Computed values

According to r2SCAN-D4/SMD//B3LYP-D4, the wet-etch step in which H2SO4 in water breaks the Si-O bond of the SiO2 cluster model SiF3-OSi(OH)3 (3 further explicit waters, etchant at 1 mol/L, its parts already together, associative path) (remark: this method missed its lab check) has a Gibbs energy barrier at 25 °C (largest rise from the reactants or any minimum reached first) of 57.9 kJ/mol and a log10 of the Eyring rate per bond in s⁻¹ (25 °C, 1 mol/L of preassociated etchant) of 2.6.
According to r2SCAN+rVV10, trisilylamine adsorbed on bare α-quartz SiO2(0001), closed by siloxane bridges (coverage 0.70 per nm², intact) has a deformation energy of the surface of 0.00 eV, a deformation energy of the adsorbate of 0.04 eV, an interaction energy of the deformed adsorbate and surface of -0.46 eV and a nonlocal dispersion term of the adsorption energy of -0.32 eV.
At the rev-vdW-DF2 level, *Mo(CH2CHCH2) → *Mo(CH2CCH2) + *H over Mo(111) shows a C-H distance in the transition state (breaking bond) of 1.85 Å, a magnitude of the transition state's imaginary frequency (rigid slab) of 334 cm-1, a net Bader charge on the adsorbate in the transition state of -0.90 e and a zero-point correction to the forward barrier of -0.15 eV.
At the r2SCAN meta-GGA level, an In atom (bonded to 5 O; 3.86 Å from the defect) at interstitial H (charge -1; as a hydroxyl; nearest metals Ga at 2.3 Å, Zn at 2.4 Å, In at 2.6 Å, Zn at 2.9 Å and In at 3.0 Å) in low-density a-InGaZnO4 model with ρ = 4.75 g·cm⁻³ (remark: such values missed their lab check, which had only other elements; a learned potential made the glass; metals trap two of the electrons, and in HSE06 such forms are almost never as stable as charge +1; the sign means little, as η is near 1) shows a quadrupole coupling C_Q of ¹¹⁵In of 195 MHz and a field-gradient asymmetry η of 0.99.
According to rev-vdW-DF2, Al-terminated γ-TiAl(110) bearing an AlF adlayer (1.37 nm² cell) (remark: not checked against measurements; lies above a mixture of thinner and denser layers in rev-vdW-DF2) has a mean adsorption energy per adsorbate (negative if bound) (6.6 per nm²) of -2.03 eV.
According to r2SCAN-D4/SMD//B3LYP-D4, the oxidative attack of H2O2 together with NH3 on the Si–Si bond of the silicon model cluster SiH2(SiH3)-SiH3 in water (3 further explicit waters, etchant at 1 mol/L, its parts already together, multistep oxidation) (remark: this method missed its lab check) has a Gibbs energy barrier at 25 °C (largest rise from the reactants or any minimum reached first) of 57.8 kJ/mol and a log10 of the Eyring rate per bond in s⁻¹ (25 °C, 1 mol/L of preassociated etchant) of 2.7.
According to r2SCAN meta-GGA, interstitial C at the 31° (-5 -3 4)/(-3 2 1) asymmetric grain boundary in θ-CuAl2 (site ranked 68 of 95 from the most stable by a learned potential, 0.91 solute atoms per nm²) (remark: it moved off that site as it relaxed) has a shortest C-Al distance of 1.96 Å and a Voronoi volume of the C solute of 9.9 Å³.
According to ωB97X-D3(BJ), gaseous EtCp⁺ (triplet, cation of: ethylcyclopentadienyl radical) (remark: a ground state's spin is unsure) has a shortest C-H bond length of 1.092 Å, a longest C-H bond length of 1.108 Å, a shortest C-C bond length of 1.412 Å and a longest C-C bond length of 1.525 Å.
According to HSE06 hybrid DFT, a vacancy of Si next to interstitial H in 4H-SiC [P63mc] (4H polytype, charge 0, spin 3/2, on the hexagonal site of Si, about C3v symmetry, nucleus: Si with 4 C at 1.85 to 1.89 Å, 1.85 Å from the atom with the most spin, mean of 3 alike) (remark: a state with opposed spins is lower; not HSE06's ground state) has a net spin on the atom (in its Voronoi cell) of 0.009 electrons, a net s spin on the atom (in its PAW sphere) of -0.004 electrons, a net p spin on the atom (in its PAW sphere) of -0.008 electrons and a net d spin on the atom (in its PAW sphere) of 0.011 electrons.
According to RPBE on rescaled r2SCAN geometries, the B_i–S_Cu defect pair in Cu [Fm-3m, cubic] (108-site supercell) (remark: not checked against measurements; the lone B has another site of nearly the same energy) has a binding energy (of the most stable configuration found, positive if they attract) of 0.458 eV.
According to ωB97M-V/C-PCM//B3LYP-D4, the formation of GeH3F and SnH4 from HF and SnH3(GeH3) in aqueous solution (undissociated molecules at 1 mol/L in pure water, no explicit solvent) (remark: checked against only a few measurements) has a Gibbs energy of reaction at 25 °C of -10.6 kJ/mol.
At the HSE06 hybrid DFT level, O at an interstitial site in a-In2O3 (at a site where it rests at charge 0 as a peroxide ion, with O bonded to In at 2.24 Å, In at 2.37 Å, In at 2.47 Å, and O bonded to In at 2.28 Å, In at 2.29 Å, In at 2.31 Å) (remark: a learned potential made the glass; not checked against measurements, and a related check on crystals missed; the RPA puts such levels lower in energy; one site in one model) shows a transition level below conduction band (0/-2) of 0.41 eV.
According to r2SCAN meta-GGA, an O atom (neighbours Zn at 1.96 Å (which has 4 O), Zn at 2.06 Å (4 O), In at 2.10 Å (6 O), In at 2.21 Å (7 O); H at 2.28 Å; 2.28 Å from the defect) at interstitial H (charge 0; as H on metal; nearest metals Zn at 1.7 Å, Zn at 2.0 Å, In at 2.9 Å, In at 3.0 Å and In at 3.2 Å) in amorphous In-Ga-Zn oxide (In:Ga:Zn = 3:1:1) (remark: a learned potential made the glass; the structure isn't a minimum in HSE06; this form is never the stable one in HSE06) has a net s spin on the atom (in its PAW sphere) of 0.004 electrons and a net p spin on the atom (in its PAW sphere) of 0.072 electrons.
At the rev-vdW-DF2 level, SiFCH3* → CH3* + SiF* on Si-terminated PtSi(011) (lattice parameters b < a < c) shows a C-Si distance in the transition state (breaking bond) of 2.19 Å, a magnitude of the transition state's imaginary frequency (rigid slab) of 227 cm-1, a net Bader charge on the adsorbate in the transition state of 0.10 e and a zero-point correction to the forward barrier of -0.04 eV.
According to HSE06+rVV10 on r2SCAN+rVV10 geometries, isolated Na atom on a suspended pristine 1T-HfS2 monolayer (where it lands, in a periodic sheet of 48 atoms) (remark: the spin state depends on the k-mesh) has a highest filled level relative to the vacuum (on the atom's side) of -4.33 eV and a lowest empty level relative to the vacuum (on the atom's side) of -4.08 eV.
According to r2SCAN with spin–orbit coupling, LiGe [I41/a] (r2SCAN structure) (remark: its Fermi surface is small, so slight doping could change this greatly) has a product ρλ of resistivity and mean free path (constant mean free path, along a) of 149 ×10⁻¹⁶ Ω m², a product ρλ of resistivity and mean free path (constant mean free path, along c) of 179 ×10⁻¹⁶ Ω m² and a product ρλ of resistivity and mean free path (constant mean free path, from the conductivity's mean over directions) of 158 ×10⁻¹⁶ Ω m².
At the r2SCAN+rVV10 level, one Zr atom on free-standing pristine monolayer h-BN (at the transition state for passing through) shows a distance from the sheet's mid-plane of 0.17 Å, a Bader charge of Zr of 1.76 e, a Hirshfeld moment of Zr of 0.59 μB, a net spin moment of 0 μB, a shortest Zr-N distance of 2.03 Å and a shortest Zr-B distance of 2.16 Å.
At the scalar-relativistic r2SCAN level, the isolated neutral Na–Si diatomic system (lowest electronic state found, classical scattering by the repulsive part of the potential, by centre-of-mass energy) (remark: not checked against measurements) shows a momentum-transfer cross section (at 100 eV) of 2.35 Å², a momentum-transfer cross section (at 300 eV) of 1.33 Å², a momentum-transfer cross section (at 1000 eV) of 0.560 Å² and a momentum-transfer cross section (at 3000 eV) of 0.222 Å².
At the r2SCAN+rVV10 level, the band of the Ge-Cl stretch of Cl bonded to Ge (one mode per cell) at the reacting site after the step HfCl4 → HfCl3* + Cl* on clean Ge(100)-p(2×2) with buckled dimers (1.3 nm² cell) (remark: the product may have lower forms) shows a mean length of the stretching bonds of 2.201 Å and a Cartesian force constant between the bond's two atoms (along the bond) of 10.8 eV/Å².
At the r2SCAN molecular dynamics level, a recoiling O atom in HfO2 (monoclinic baddeleyite structure, axes a < b < c, β = 99°, bonded to 4 Hf, 192-atom cell at 0 K, kicked along [0.99 -1 -0.94], 71° from pointing at a bonded neighbour, on a line that passes 0.1 Å from the O atom 3.6 Å ahead, one trajectory after a recoil of 14.3 eV) (remark: may be off, as a trajectory didn't conserve energy well) shows a kinetic energy of the struck atom (at 29.58 fs) of 1.62 eV, a kinetic energy of the struck atom (at 42.85 fs) of 0.45 eV, a kinetic energy of the struck atom (at 62.94 fs) of 0.06 eV, a kinetic energy of the struck atom (at 92.5 fs) of 0.07 eV, a kinetic energy of the struck atom (at 141.25 fs) of 0.23 eV and a kinetic energy of the struck atom (at 208.75 fs) of 0.05 eV.
According to ωB97X-D3(BJ), the gas-phase ligand exchange Rh(Me-amd)(CO)2 + AlH3 → RhH(CO)2 + AlH2(Me-amd) (Me-amd: N,N'-dimethylacetamidinate) has a Rh-N distance (reacting bond in the first reactant) of 2.07 Å, a Rh-N Mayer bond order (reacting bond in the first reactant) of 0.93, a Hirshfeld charge on the Rh in the first reactant of 0.22 e, a Al-H distance (reacting bond in the second reactant) of 1.59 Å, a Al-H Mayer bond order (reacting bond in the second reactant) of 0.95 and a Hirshfeld charge on the Al in the second reactant of 0.49 e.
At the r2SCAN with spin–orbit coupling level, Nb2Se3 [P21/m, monoclinic] (r2SCAN structure, axes b < a < c) shows a product ρλ of resistivity and mean free path (constant mean free path, from the conductivity's mean over directions) of 48.1 ×10⁻¹⁶ Ω m².
At the HSE06 hybrid DFT level, Mg-substituted wurtzite ZnO (50% cation-site substitution) (stress-free, one quasi-random Zn24Mg24O48 cell) (remark: not checked against measurements) shows a static permittivity perpendicular to c (at fixed strain) of 6.58 and a static permittivity along c (at fixed strain) of 7.66.
According to transition-state theory on HSE06-D3(BJ)//r2SCAN+rVV10, the reaction N-H* + Hf(NMe2)4 → N-Hf(NMe2)3* + HNMe2 (Hf(NMe2)4 = tetrakis(dimethylamido)hafnium) at a full inhibitor layer of butanoic acid (bound by nPrCOOH + NH2* → C4H7O2* + NH3; 4.3 per nm²) on a-Si3N4 with 4.3 NH2/nm² and 4.3 NH/nm² (1.16 nm² cell, gas at 10 Pa) (remark: not checked against measurements; from a constrained structure, not a true saddle; its edge-sharing tetrahedra may be unusually reactive; one patch of a glass that a learned potential made; the final products' energy is unknown; the slab has a lower form; with estimated vibrations) has a log10 of the net rate per site in s⁻¹, ignoring competing reactions (150 °C) of -59.8, a log10 of the net rate per site in s⁻¹, ignoring competing reactions (250 °C) of -49.6 and a log10 of the net rate per site in s⁻¹, ignoring competing reactions (350 °C) of -42.7.
According to optB88-vdW//rev-vdW-DF2, orthorhombic PdSi (remark: counts from a falsely ferromagnetic state of an element) has a harmonic enthalpy of formation at 298 K of -0.452 eV/atom.
According to PBE0-D3(BJ)//ωB97X-D3(BJ), the gas-phase dissociative electron attachment e⁻ + BCl2(NEt2) → BCl(NEt2) + Cl⁻ (remark: not checked against measurements) has a thermochemical threshold energy at 0 K of 1.57 eV.
At the HSE06 hybrid DFT level, polar o-ZrO2 with 3.12% of the cations replaced by Mn and 1.56% of the O sites left vacant as compensation (stress-free, one quasi-random Zr31MnO63 cell, single domain, axis 1 the long one and 3 along the polarization as counted from fluorite) (remark: not checked against measurements) shows a piezoelectric constant e33 of -1.21 C/m², a piezoelectric constant e31 of -1.80 C/m², a piezoelectric constant e32 of -1.72 C/m², a piezoelectric constant e15 of -0.29 C/m² and a piezoelectric constant e24 of 0.61 C/m².
According to r2SCAN+rVV10, initially unpassivated aluminum (111) surface with fluorine adsorbed to an areal density of 14.5 atoms/nm² (0.83 nm² cell) (remark: a rebuilt layer, which a real surface needn't reach; from a provisional projection) has a mean ICOHP of the intact back bonds to Al before the modification (lifted surface Al bonded to 5 F of the added atoms) of -2.21 eV and a mean ICOHP of the intact back bonds to Al after the modification (lifted surface Al bonded to 5 F of the added atoms) of -0.71 eV.
At the rev-vdW-DF2 level, the reaction Ru(acac)3* + H* → Ru(acac)2* + Hacac* on Ru(10-15) (Hacac: acetylacetone (enol), acac: acetylacetonate) (remark: this method puts whole depositions too far uphill) shows a reaction energy (each species adsorbed separately) of -1.03 eV.
At the rev-vdW-DF2//r2SCAN+rVV10 level, BH3 on Si(100)-(2×1) bearing an OH–H pair on every dimer in the same-side (non-alternating) arrangement along the row (coverage 0.85 per nm², intact) (remark: not checked against measurements) shows an adsorption energy (against half a free B2H6 molecule) of -0.11 eV.
According to rev-vdW-DF2, chain-C6(ad) → 2 CCC(ad) on the Al termination of Al3Ta(110) (chain-C6: a chain of bare carbon atoms) (remark: this method missed its lab check) has an activation barrier from the adsorbed reactant of 1.07 eV.
According to ωB97M-V//ωB97X-D3(BJ), the gas-phase dissociative ionization e⁻ + SiHMe(OEt)2 → SiH(OEt)2⁺ + CH3 + 2 e⁻ (remark: not checked against measurements) has a thermochemical threshold energy at 0 K of 10.16 eV.